Simulation summary

[r2SCAN] dangling bond on a Si atom with two Si-Ge bonds and one Si-Si bond near the interface of a HfO2/SiO2 gate stack on Si0.75Ge0.25(001) pseudomorphically strained to Si, 0.6 Å into the Si0.75Ge0.25 from interface 4, the lower (001) face of Si0.75Ge0.25 against SiO2, total charge -1, reaction: Si-H + H in a bond of the channel → bare Si + H2 (remark: one path at one site in one model; the bonds that change differ from those named; the same calculation in HSE06 missed its lab check): energy of the initial state relative to the neutral dangling bond alone, H2 in the gas and an electron at the conduction edge of Si0.75Ge0.25 = -0.67 eV, energy of the transition state relative to the neutral dangling bond alone, H2 in the gas and an electron at the conduction edge of Si0.75Ge0.25 = 0.33 eV, energy of the final state relative to the neutral dangling bond alone, H2 in the gas and an electron at the conduction edge of Si0.75Ge0.25 = 0.03 eV
[r2SCAN] SiO2 on strained Si0.75Ge0.25(001), lattice-matched in-plane to Si, Si dangling bond (backed by two Si and one Ge, a centre of the Pb family) near the interface, 0.9 Å into the Si0.75Ge0.25 from interface 1, total charge -1, reaction: Si-H + H in a bond of the channel → bare Si + H2 (remark: one path at one site in one model; the bonds that change differ from those named; the same calculation in HSE06 missed its lab check): energy of the initial state relative to the neutral dangling bond alone, H2 in the gas and an electron at the conduction edge of Si0.75Ge0.25 = -0.13 eV, energy of the transition state relative to the neutral dangling bond alone, H2 in the gas and an electron at the conduction edge of Si0.75Ge0.25 = 0.69 eV